According to PBEsol on HSE06 geometries, a nearest-neighbor Sc_{Ga}–F_{i} pair in gallium nitride (GaN) (charge 0, spin 1/2, about Cs symmetry, nucleus: Ga with 4 N at 1.95 to 1.96 Å, 2.7 Å from the atom with the most spin) (remark: this charge is never the stable one) has an e²qQ/h for ⁶⁹Ga of 3.91 MHz and a site spin magnetisation (Voronoi-cell integration) of 0.001 electrons.